Calculated properties

Ti4MnRu3 (P4/mmm) / r2SCAN (remark: the magnetic order is undecided) / largest local moment: 2.64 μ_B / saturation magnetization: 0.11 T / modulus of the electron spin polarization P(EF): 23 % / energetic preference for ferromagnetism over the lowest-lying alternative ordering: 0.0 meV per magnetic atom
Fe64PtSi63 (Pm-3m) / r2SCAN (remark: the magnetic order is undecided) / largest local moment: 0.68 μ_B / saturation magnetization: 0.00 T / modulus of the electron spin polarization P(EF): 7 % / energetic preference for ferromagnetism over the lowest-lying alternative ordering: -8.9 meV per magnetic atom
Sr5Mn5O13 (P4/m) / r2SCAN+rVV10 / largest local moment: 3.06 μ_B / saturation magnetization: 0.00 T / energetic preference for ferromagnetism over the lowest-lying alternative ordering: -59 meV per magnetic atom
GdTe3 (Cmcm) / optB86b-vdW (remark: the magnetic order is undecided) / largest local moment: 6.94 μ_B / saturation magnetization: 0.00 T / modulus of the electron spin polarization P(EF): 0.00 %
ScTi2Sn (Cmcm) / r2SCAN+rVV10 / largest local moment: 1.14 μ_B / saturation magnetization: 0.00 T / modulus of the electron spin polarization P(EF): 0.00 % / energetic preference for ferromagnetism over the lowest-lying alternative ordering: -40 meV per magnetic atom
BaLaCuO2(BO3) (P4bm) / r2SCAN / largest local moment: 0.51 μ_B / saturation magnetization: 0.00 T
V6CoRh (Pm-3) / r2SCAN (remark: the magnetic order is undecided) / largest local moment: 0.65 μ_B / saturation magnetization: 0.00 T / modulus of the electron spin polarization P(EF): 0.00 % / energetic preference for ferromagnetism over the lowest-lying alternative ordering: -2 meV per magnetic atom
PaOsAl2 (Fm-3m) / r2SCAN / largest local moment: 0.83 μ_B / saturation magnetization: 0.00 T / energetic preference for ferromagnetism over the lowest-lying alternative ordering: -61 meV per magnetic atom
BaIn (Pm-3m) / r2SCAN / largest local moment: 0.44 μ_B / saturation magnetization: 0.00 T / modulus of the electron spin polarization P(EF): 0.00 % / energetic preference for ferromagnetism over the lowest-lying alternative ordering: -30 meV per magnetic atom
Al35NbN36 (P3m1) / r2SCAN (remark: the magnetic order is undecided) / largest local moment: 0.80 μ_B / saturation magnetization: 0.03 T / energetic preference for ferromagnetism over the lowest-lying alternative ordering: 0.0 meV per magnetic atom
orthorhombic perovskite lanthanum chromium oxide / HSE06 / largest local moment: 2.40 μ_B / saturation magnetization: 0.00 T / energetic preference for ferromagnetism over the lowest-lying alternative ordering: -62 meV per magnetic atom; vs experiment: ordered moment 2.5 μB (orthorhombic perovskite, for Cr, neutron diffraction)
TaSi31 (Cm) / r2SCAN (remark: the magnetic order is undecided) / largest local moment: 0.44 μ_B / saturation magnetization: 0.02 T / energetic preference for ferromagnetism over the lowest-lying alternative ordering: -3 meV per magnetic atom
Cd31Be8RuTe40 (P1) / r2SCAN+rVV10 / largest local moment: 2.48 μ_B / saturation magnetization: 0.00 T / energetic preference for ferromagnetism over the lowest-lying alternative ordering: -1 meV per magnetic atom
cryolite-type sodium hexafluorochromate(III) / r2SCAN+U (remark: the magnetic order is undecided) / largest local moment: 2.41 μ_B / saturation magnetization: 0.29 T / energetic preference for ferromagnetism over the lowest-lying alternative ordering: 0.0 meV per magnetic atom
La4Ti5Si4O22 (C2/m) / r2SCAN+U (remark: the magnetic order is undecided) / largest local moment: 0.70 μ_B / saturation magnetization: 0.05 T / energetic preference for ferromagnetism over the lowest-lying alternative ordering: -32 meV per magnetic atom
Sr7Cu16ZnO24 (C2) / r2SCAN+U / largest local moment: 0.60 μ_B / saturation magnetization: 0.00 T / energetic preference for ferromagnetism over the lowest-lying alternative ordering: -142.7 meV per magnetic atom
Pb15TaTe24 (P1) / r2SCANh / largest local moment: 0.52 μ_B / saturation magnetization: 0.01 T
Ga11TiSe30 (P1) / r2SCAN+rVV10 / largest local moment: 0.77 μ_B / saturation magnetization: 0.00 T / energetic preference for ferromagnetism over the lowest-lying alternative ordering: -1 meV per magnetic atom
Co2Ni5 (C2/c) / r2SCAN / largest local moment: 2.03 μ_B / saturation magnetization: 1.17 T / modulus of the electron spin polarization P(EF): 74 % / energetic preference for ferromagnetism over the lowest-lying alternative ordering: 51 meV per magnetic atom
MnAlSiO5 (Pnma) / r2SCAN+U / largest local moment: 3.33 μ_B / saturation magnetization: 0.00 T / energetic preference for ferromagnetism over the lowest-lying alternative ordering: -36 meV per magnetic atom
La3VO6 (Cmc2_1) / r2SCAN (remark: the magnetic order is undecided) / largest local moment: 1.40 μ_B / saturation magnetization: 0.15 T / energetic preference for ferromagnetism over the lowest-lying alternative ordering: 0.0 meV per magnetic atom
Bi8NiSi7O28 (P1) / r2SCAN / largest local moment: 1.92 μ_B / saturation magnetization: 0.00 T / energetic preference for ferromagnetism over the lowest-lying alternative ordering: -5 meV per magnetic atom
CuMnTe4 (P2_1/c) / r2SCAN+rVV10 / largest local moment: 4.21 μ_B / saturation magnetization: 0.32 T / modulus of the electron spin polarization P(EF): 75 % / energetic preference for ferromagnetism over the lowest-lying alternative ordering: 7 meV per magnetic atom
ScTi2Co3 (P4/mmm) / r2SCAN / largest local moment: 1.34 μ_B / saturation magnetization: 0.28 T / modulus of the electron spin polarization P(EF): 72 % / energetic preference for ferromagnetism over the lowest-lying alternative ordering: 44 meV per magnetic atom
Zn7Ni8TiO16 (R-3m) / r2SCAN+U (remark: the magnetic order is undecided) / largest local moment: 1.69 μ_B / saturation magnetization: 0.07 T / modulus of the electron spin polarization P(EF): 88 % / energetic preference for ferromagnetism over the lowest-lying alternative ordering: -4 meV per magnetic atom
LaYNi10 (Pmmm) / r2SCAN / largest local moment: 0.51 μ_B / saturation magnetization: 0.26 T / modulus of the electron spin polarization P(EF): 55 % / energetic preference for ferromagnetism over the lowest-lying alternative ordering: 28 meV per magnetic atom
La2Co2Ge2C (C2/m) / r2SCAN / largest local moment: 0.80 μ_B / saturation magnetization: 0.00 T / modulus of the electron spin polarization P(EF): 0.00 % / energetic preference for ferromagnetism over the lowest-lying alternative ordering: -29 meV per magnetic atom
Bi5In2O12 (C2/m) / r2SCAN (remark: the magnetic order is undecided) / largest local moment: 0.15 μ_B / saturation magnetization: 0.04 T / modulus of the electron spin polarization P(EF): 56 % / energetic preference for ferromagnetism over the lowest-lying alternative ordering: 0.0 meV per magnetic atom
TaMn2 (P6_3/mmc) / r2SCAN / largest local moment: 2.76 μ_B / saturation magnetization: 0.00 T / modulus of the electron spin polarization P(EF): 0.00 % / energetic preference for ferromagnetism over the lowest-lying alternative ordering: -90 meV per magnetic atom
Na2Cu3O6 (C2/m) / r2SCAN (remark: the magnetic order is undecided) / largest local moment: 0.21 μ_B / saturation magnetization: 0.09 T / modulus of the electron spin polarization P(EF): 99 % / energetic preference for ferromagnetism over the lowest-lying alternative ordering: 0.0 meV per magnetic atom
Be15RuO16 (Cm) / r2SCAN / largest local moment: 1.14 μ_B / saturation magnetization: 0.00 T / energetic preference for ferromagnetism over the lowest-lying alternative ordering: -2 meV per magnetic atom
NdMn6Ge6 (Amm2) / r2SCAN (remark: 4f moments left out) / largest local moment: 3.47 μ_B / saturation magnetization: 0.00 T / modulus of the electron spin polarization P(EF): 0.00 % / energetic preference for ferromagnetism over the lowest-lying alternative ordering: -29 meV per magnetic atom